hexagonal V₄MgC₂Sb in P-6m2, hexagonal; PBEsol; bulk modulus: 120 GPa
trigonal scandium indium lead bromide (ScInPbBr₆) in P312, trigonal; PBEsol; bulk modulus: 16 GPa
rhombohedral Zn₄Se₃Te in R3m, rhombohedral; Stillinger-Weber (force field); bulk modulus: 76 GPa
cubic lithium tantalum selenide (Li₃TaSe₄) in P-43m, cubic; PET-OMat-S (machine-learned potential); bulk modulus: 9 GPa
MgZr4Ag in P4/mmm; EAM (force field); bulk modulus: 95 GPa
trigonal nickel aluminum germanide (Ni₂Al₂Ge) in P-3m1, trigonal; HSE06; bulk modulus: 150 GPa
Rb4SSe in P4/mmm; PET-MAD-S 1.6 (machine-learned potential); bulk modulus: 16 GPa
rhombohedral potassium iridium sulfide (KIrS₂) in R3m, rhombohedral; PBEsol+SOC; bulk modulus: 76 GPa
Hf3TiC4 in Cmmm; PBEsol; bulk modulus: 250 GPa
tetragonal Pt₂Ni₂GeSi in P4mm, tetragonal; PET-OMat-S (machine-learned potential); bulk modulus: 193 GPa
PdPt2In3 in P-3m1; PBEsol; bulk modulus: 143 GPa
MgCdZn2Te4 in I-4; PET-MAD-S 1.6 (machine-learned potential); bulk modulus: 42 GPa